Simulation summary

* a shorted capacitor of wurtzite AlN (0001) between Si-ended NiSi2(111) electrodes, 8 cation planes thick, fluorite-type NiSi2 strained to fit the film, abrupt single-domain model, at the interface that the polarization points away from: r2SCAN+rVV10 (remark: not checked against measurements; the electrode is strained by up to 5.8%; an electrode reconstructed) areal density of N(film)–Si(electrode) contacts 9.0 per nm², shortest distance from a film nitrogen atom to an electrode silicon atom 1.84 angstrom, average contact length d_avg from nitrogen in the film to silicon in the electrode 1.85 angstrom, areal density of N(film)–Ni(electrode) contacts 3.0 per nm², shortest distance from a film nitrogen atom to an electrode nickel atom 1.99 angstrom, average contact length d_avg from nitrogen in the film to nickel in the electrode 1.99 angstrom
* a shorted capacitor of wurtzite AlN (0001) between WSi2(110) electrodes, 8 cation planes thick, tetragonal WSi2 strained to fit the film, abrupt single-domain model, at the interface that the polarization points away from: r2SCAN+rVV10 (remark: not checked against measurements; an electrode reconstructed) areal density of N(film)–Si(electrode) contacts 5.3 per nm², shortest distance from a film nitrogen atom to an electrode silicon atom 1.77 angstrom, average contact length d_avg from nitrogen in the film to silicon in the electrode 1.82 angstrom, areal density of N(film)–W(electrode) contacts 6.7 per nm², shortest distance from a film nitrogen atom to an electrode tungsten atom 2.32 angstrom, average contact length d_avg from nitrogen in the film to tungsten in the electrode 2.44 angstrom